First-principles data

O vacancy near the amorphous Al2O3/amorphous InGaZnO4 interface, 1.5 Å into the amorphous InGaZnO4 from interface 1 | HISS (remark: one site in one model; a metastable level in HSE06; the glass itself may hold the carrier; a nearby site is lower; a lower state of another sort isn't counted; the carrier is trapped on other atoms nearby; a lower structure may be missing; the same calculation in HSE06 missed its lab check) | thermodynamic transition level ε(+2/+1) relative to the valence band maximum of amorphous InGaZnO4 3.46 eV
dissociative ionization of gas-phase HfF4(OH2) by electron impact to give HfF3(OH2)⁺ + F + 2e⁻ | r²SCAN-D4//ωB97X-D3(BJ) (remark: not checked against measurements) | 0 K thermochemical threshold energy 13.14 eV
amorphous Ga2O3, Ga atom (bonded to 5 O; 2.81 Å from the defect) at interstitial H (charge -1; as H on metal; nearest metals Ga at 1.6 Å, Ga at 1.9 Å, Ga at 2.8 Å, Ga at 2.9 Å and Ga at 2.9 Å) | LAK on r²SCAN geometries (remark: such values missed their lab check; a learned potential made the glass; usually not the lowest form at this charge) | ⁷¹Ga quadrupolar coupling constant C_Q 12.4 MHz
oxygen-deficient m-HfO2, S.G. P21/c, 1.56% of the oxygen sublattice vacant without charge compensation, clamped to the polar phase's (111) plane at 0% biaxial strain, in its own lowest orientation, Hf32O63 cell | r²SCAN+rVV10 (remark: not checked against measurements; the monoclinic phase is strongly distorted) | energy relative to the polar orthorhombic Pca2_1 film 51.5 meV per formula unit
unsupported ultrathin film of alpha-phase Al2O3 (corundum, R-3c) consisting of 6 cation layers parallel to (11-20), indexed on a 4.8 × 4.8 × 13.0 Å cell, in-plane lattice relaxed, with areas as cut, bare | r²SCAN+rVV10 (remark: not checked against measurements) | interlayer spacing between cation layers 1 and 2 (numbered from the surface, averaged over both faces) 2.367 Å | interlayer spacing between cation layers 2 and 3 (numbered from the surface, averaged over both faces) 2.389 Å | interlayer spacing between cation layers 3 and 4 (numbered from the surface, averaged over both faces) 2.384 Å
(111) face of TiN with a complete NH adlayer in the bulk-continuation nitrogen sites, reaction N-H* + RuO4 → N* and (RuO4·H)*, 0.93 nm² cell | rev-vdW-DF2//r²SCAN+rVV10 (remark: r2SCAN+rVV10 missed its lab check on barriers) | ETS relative to the separated reactants -1.57 eV
otherwise H-covered 4H-SiC(000-1) with bilayer steps, reaction N2(g) → N2* (addition to dangling bonds; one N atom bonds to each site) at two neighbouring atoms of a step's edge (bare Si and bare Si), 2.62 nm² cell | r²SCAN+rVV10 (remark: this method missed its lab check on barriers; a spin crossing wasn't calculated; a structure isn't fully relaxed; its electronic state is in doubt) | ETS relative to separated reactants 0.04 eV
Si0.5Ge0.5(100) slab with one Si-bound OH and one Ge-bound H per dimer, alternating between the two sides of the row, In atom (in C2H6In; bonded to 2 C, and to O and Ge of the surface) of reacted InMe3 (split into C2H6In (on Ge and O) and CH3 (on Si)), coverage 0.82 per nm² | r²SCAN on r²SCAN+rVV10 geometries (remark: one random arrangement of the alloy; other products may be lower) | initial-state Bader charge of In (no core hole) 1.09 e | QTAIM charge of In in the presence of the core hole, including the hole's charge 1.29 e | increase in the adsorbate's Bader electron population with the core hole (an overestimate of the charge transfer) 0.53
gaseous TiMeCl⁺, doublet, cation of: chloro(methyl)titanium | ωB97X-D3(BJ) | charge on the Ti atom from Hirshfeld population analysis (HPA) 1.01 e | Hirshfeld fragment charge of the CH3 ligand 0.04 e | charge on the Cl atom from Hirshfeld population analysis (HPA) -0.05 e | Hirshfeld spin density on Ti 1.02 | integrated Hirshfeld spin density on the methyl group -0.03 | Hirshfeld spin density on Cl 0.00
a-InGaZnO (In:Ga:Zn = 1:3:2), H on metal at interstitial H (charge -1) | DFT-r2SCAN (remark: such values missed their lab check, which had only other elements; a learned potential made the glass; some sites aren't minima in HSE06; some sites include a lasting rearrangement of the glass; most sites probably have a lower form) | mean magnitude of the ²H quadrupolar coupling constant C_Q over 20 sites 0.062 MHz | ²H C_Q magnitude (min. of 20 sites) 0.035 MHz | largest absolute ²H quadrupole coupling constant C_Q among 20 sites 0.084 MHz | variability (1 SD) in the magnitude of the ²H QCC (C_Q) across 20 sites 0.015 MHz | size of the quadrupole coupling C_Q of ²H (mean over the 4 sites where it's bonded to 1 Ga) 0.074 MHz | size of the quadrupole coupling C_Q of ²H (mean over the 3 sites where it's bonded to 1 Ga and 1 Zn) 0.067 MHz
ZB gallium monoarsenide, nitrogen at an interstitial site, charge 0, spin 1/2, about C2v symmetry, nucleus: Ga with 4 As at 2.46 to 2.49 Å, 6.28 Å from the atom with the most spin, mean of 2 alike | r²SCAN on HSE06 geometries (remark: the isotropic part lacks core polarization; in a test radical the isotropic part was over 25% off the all-electron value) | isotropic hf interaction constant a of ⁶⁹Ga 30.1 MHz | ⁶⁹Ga anisotropic hyperfine parameter b (A∥ = a + 2b) 2.56 MHz
the transition state of the gas-phase reaction Si(CH3)3(NHSi(CH3)3) + cyclo[OSiH2OSiH2] → Si(CH3)3(NHSiH2OSiH2OSi(CH3)3), singlet path; second reactant: a molecular model of a siloxane ring of two Si; surface modeled: silica | ωB97X-D3(BJ) | magnitude of the imaginary wavenumber 155 cm^-1 | q_Hirshfeld (first reactant fragment) 0.22 e